Compound & Symmetry & Case & Functional & Remark & Result \\
\hline
AuGaO$_{2}$(10-10) surface & P6$_{3}$/mmc, No. 194 & - & r²SCAN & on (10−10), N next to Ga, H to O & barrier to splitting adsorbed NH3 in r2SCAN 0.94 eV; energy of NH3's fragments side by side in r2SCAN -0.20 eV; transition-state energy for splitting NH3 in r2SCAN -0.172 eV \\
ThHg2 & P63/mmc & (10-12) surface & r²SCAN & on (10−12), N next to Th, H to Hg and Th & barrier to splitting adsorbed NH3 in r2SCAN 0.91 eV; energy of NH3's fragments side by side in r2SCAN -1.35 eV; transition-state energy for splitting NH3 in r2SCAN -0.258 eV \\
NaZr$_{3}$N$_{4}$(0001) surface & R-3m, No. 166 & - & r²SCAN & on (0001), N next to Na, H to N and Na & barrier to splitting adsorbed NH3 in r2SCAN 0.38 eV; transition-state energy for splitting NH3 in r2SCAN -0.405 eV \\
Sc$_{5}$O$_{2}$(510) surface & C2/c, No. 15 & - & r²SCAN & on (510), next to Sc & barrier to splitting adsorbed NH3 in r2SCAN 0.42 eV; energy of NH3's fragments side by side in r2SCAN -3.12 eV; transition-state energy for splitting NH3 in r2SCAN -0.545 eV \\
Zr$_{2}$NiGa$_{3}$(31-1) surface & Cm, No. 8 & - & r²SCAN & on the ZrNi side of (31−1), N next to Ni and Zr, H to Ni & barrier to splitting adsorbed NH3 in r2SCAN 0.87 eV; transition-state energy for splitting NH3 in r2SCAN -0.329 eV \\
SrCoSi(001) surface & P4/nmm, No. 129 & - & r²SCAN & on (001), N next to Sr, H to Si and Sr & barrier to splitting adsorbed NH3 in r2SCAN 0.89 eV; barrier to splitting gaseous NH3 in r2SCAN 0.31 eV; energy of NH3's fragments side by side in r2SCAN -1.21 eV; transition-state energy for splitting NH3 in r2SCAN 0.308 eV \\
NbSn(110) surface & P2$_{1}$3, No. 198 & - & r²SCAN & on (110), next to Nb & barrier to splitting adsorbed NH3 in r2SCAN 0.59 eV; transition-state energy for splitting NH3 in r2SCAN -0.45 eV \\
ZrNb5C5 & C2/m & (010) surface & r²SCAN & on (010), next to Nb & barrier to splitting adsorbed NH3 in r2SCAN 1.08 eV; barrier to splitting gaseous NH3 in r2SCAN 0.11 eV; energy of NH3's fragments side by side in r2SCAN -1.62 eV; transition-state energy for splitting NH3 in r2SCAN 0.114 eV \\